Simulation summary

W<sub>2</sub>Co<sub>3</sub>Si Laves phase / r2SCAN / states at Fermi level with spin-orbit coupling: 0.93 per eV per atom / cohesive energy with spin-orbit coupling: 5.78 eV/atom
cubic ordered Cu<sub>2</sub>In<sub>0.5</sub>Ga<sub>0.5</sub> (space group F-43m, cubic) / r2SCAN / calculated band gap: 0.00 eV
CsSrMn2Br8 (space group P-3) / r2SCAN+U+rVV10 / volume: 34.5 Å³/atom
monoclinic Ba<sub>2</sub>Ti<sub>3</sub>Ta<sub>4</sub>O<sub>18</sub> (space group P2<sub>1</sub>/c, monoclinic) / r2SCAN / hole mass (along b): 8.7 m_e / hole mass (at 21° from the normal to the ab plane): 9.2 m_e / hole mass (at 7° from [10−1]): 20 m_e
tetragonal Ag<sub>3</sub>Al (space group I4/mmm, tetragonal) / r2SCAN / colour CIELAB (L*): 86 / colour CIELAB (a*): 4 / colour CIELAB (b*): 7 / colour CIELAB (C*): 8
tetragonal ordered Ti<sub>2</sub>Ga<sub>0.5</sub>Al<sub>2.5</sub> (space group P4/m, tetragonal) / r2SCAN / volume: 15.8 Å³/atom
orthorhombic Y<sub>2</sub>Rh<sub>3</sub>Ge<sub>5</sub> (space group Ibam, orthorhombic) / r2SCAN / hydrostatic bulk modulus: 133 GPa
BaCu2Ge2 (space group I4/mmm) / r2SCAN / quadrupole coupling size (Cu): 1.07 MHz / highest NQR line (Cu): 0.533 MHz / field gradient Vzz (Ge): 9.85 ×10²¹ V/m² / field gradient's asymmetry (Ge): 0.00 / quadrupole coupling size (Ge): 46.7 MHz / highest NQR line (Ge): 7.78 MHz
YMgInGe2 (space group P3m1) / r2SCAN / states at the Fermi level per eV per atom of its element (Y 4d): 0.21 / states at the Fermi level per eV per atom of its element (In 5s): 0.025 / states at the Fermi level per eV per atom of its element (In 5p): 0.028 / states at the Fermi level per eV per atom of its element (Ge 4s): 0.006 / states at the Fermi level per eV per atom of its element (Ge 4p): 0.068
YMg4Ag5 (space group P4/mmm) / r2SCAN / mean Bader charge (Y): 1.56 e / mean Bader charge (Mg): 1.54 e / mean Bader charge (Ag): -1.55 e
tetragonal V<sub>5</sub>MoAl<sub>2</sub> (space group P-4m2, tetragonal) / r2SCAN / states at the Fermi level per eV per atom of its element (V 3d): 1.11 / states at the Fermi level per eV per atom of its element (Mo 4d): 0.69 / states at the Fermi level per eV per atom of its element (Al 3p): 0.19
monoclinic TlMgSbTe<sub>3</sub> (space group P2<sub>1</sub>/m, monoclinic) / r2SCAN+rVV10 / field gradient Vzz (Tl): 6.77 ×10²¹ V/m² / field gradient's asymmetry (Tl): 0.17 / field gradient Vzz (Mg): 0.31 ×10²¹ V/m² / field gradient's asymmetry (Mg): 0.03 / quadrupole coupling size (Mg): 1.49 MHz / highest NQR line (Mg): 0.447 MHz